Formula & Symmetry & System & Theory & Remark & Result \\
\hline
spinel MgV2O4 & Fd-3m & -1.6% uniaxial strain along [001] & SevenNet-0 (machine-learned potential) & not the ground state; without LO-TO splitting & highest phonon wavenumber at q = 0 (without LO–TO splitting) 590 1/cm \\
In2Ga4P3Bi3 & P3m1 & - & DFT (PBEsol) & - & DOS within ~0.4 eV of E$_{F}$ 0.159 states/eV per atom; arithmetic mean of the Voigt and Reuss shear moduli 21.57 GPa; VRH-averaged elastic modulus E 56.80 GPa; elastic tensor component C$_{11}$ 81.33 GPa; elastic tensor component C$_{12}$ 38.46 GPa; elastic tensor component C$_{13}$ 32.07 GPa \\